DFT results

Compound	Space group	Method	Result
BiBr3Li2S	P3m1, trigonal	r²SCAN+D4	average volume per atom 27.0 Å3/atom
CMgOTa	P4/nmm, tetragonal	r²SCAN+rVV10, from the Fermi surface	average Drude plasma frequency 5.14 eV